Calculated properties

Calculations on Bi4Sb2Te9 (space group C2/m) (+4.5% biaxial strain in the (001) plane) with PBE+D3(BJ) yield a maximum first-shell bond length around bismuth of 3.284 Å and a strain along the (001) plane normal of -5.016 %.

With PBE+D3(BJ), we obtain for monoclinic BiVS4 (space group No. 10) (+1.5% uniaxial strain along [010]) a maximum first-shell bond length around bismuth of 2.724 Å and a mean transverse normal strain of -0.310 %.

With DFT (PBEsol), we obtain for orthorhombic FeBiI (space group No. 31) (-1.5% uniaxial strain along [001]) a maximum first-shell bond length around bismuth of 2.661 Å.

With rev-vdW-DF2, we obtain for orthorhombic Pb2BiTaO6 (space group No. 25) (at 3 GPa) a maximum first-shell bond length around bismuth of 2.335 Å and a volume change of -4.874 %.

With r2SCAN meta-GGA, we obtain for PbBiFeTiO6 (space group Imm2) a maximum first-shell bond length around bismuth of 2.274 Å.

Calculations on tetragonal LaYAu2Bi4 (space group No. 99) (+2% uniaxial strain along [100]) with DFT (PBEsol) (remark: doubtful) yield a maximum first-shell bond length around bismuth of 3.871 Å.

With r2SCAN meta-GGA, we obtain for monoclinic Ni3In2Bi2 (space group No. 12) (+1.5% biaxial strain in the (100) plane) a maximum first-shell bond length around bismuth of 3.001 Å and a strain along the (100) plane normal of -1.618 %.

Calculations on monoclinic Bi2SbGaTe6 (space group No. 8) (+1.5% biaxial strain in the (100) plane) with rev-vdW-DF2 yield a maximum first-shell bond length around bismuth of 3.304 Å and a strain along the (100) plane normal of -1.834 %.

With PBE+D3(BJ), we obtain for monoclinic BiSb3Se4Te2 (space group No. 6) (+0.8% biaxial strain in the (001) plane) a maximum first-shell bond length around bismuth of 3.183 Å and a strain along the (001) plane normal of -0.865 %.

Calculations on Ca2BiTaO6 (space group P21/c) (at 4 GPa) with DFT (PBEsol) yield a maximum first-shell bond length around bismuth of 2.230 Å and a volume change of -3.398 %.

Calculations on orthorhombic LiBiZr2Se6 (space group No. 25) (at 2 GPa) with DFT (PBEsol) yield a maximum first-shell bond length around bismuth of 2.877 Å and a volume change of -4.191 %.

With DFT (PBE), we obtain for Ba2BiTaO6 (space group Pmm2) (+1.5% biaxial strain in the (001) plane) a maximum first-shell bond length around bismuth of 2.473 Å and a strain along the (001) plane normal of -2.440 %.

Calculations on monoclinic Ge2BiSb3Te8 (space group No. 8) (at 4.5 GPa) with DFT (PBE) yield a maximum first-shell bond length around bismuth of 3.206 Å and a volume change of -8.789 %.

With DFT (PBE), we obtain for monoclinic NaBiO2 (space group No. 15) (+0.75% uniaxial strain along [001]) a maximum first-shell bond length around bismuth of 2.399 Å and a mean transverse normal strain of -0.236 %.

With PBE+D3(BJ), we obtain for monoclinic BiSb3SeTe5 (space group No. 8) (-1.5% biaxial strain in the (100) plane) a maximum first-shell bond length around bismuth of 3.141 Å and a strain along the (100) plane normal of 1.622 %.

With rev-vdW-DF2, we obtain for orthorhombic BiCoO2S (space group No. 25) a maximum first-shell bond length around bismuth of 2.904 Å.